zinc-blende InP, point defect C_P, charge -1, Td symmetry, local vibrational mode: the only one, 3-fold degenerate; DFT-r2SCAN; harmonic wavenumber ν̃: 526 cm^-1; harmonic vibrational frequency (64-site supercell, single k-point): 526 cm^-1; harmonic LVM frequency (defect carbon as ¹³C instead of ¹²C): 506 cm^-1
gas-phase reaction SiH3(NMe2) → SiH(NMe2) + H2; r²SCAN-D4//PBE0-D3(BJ) (remark: the same calculation in ωB97M-V missed its lab check); enthalpy of activation at 298 K (one step): 237.1 kJ mol⁻¹
gaseous pentaethoxotantalum (Ta(OEt)5), O atom (bonded to C and Ta; one of 5 alike), molecule in vacuo; PBEsol ΔSCF on r²SCAN+rVV10 geometries (remark: its lab check passed, but lacked some of these elements); vacuum-referenced O 1s core-level binding energy calibrated against one experimental peak: 536.79 eV; O 1s BE shift from O with 2 bonded H neighbors in H₂O vapor: -3.11 eV
body-centered tetragonal In, r2SCAN-relaxed structure; DFT-r2SCAN; ⟨v_F⟩: 17.1 ×10⁵ m/s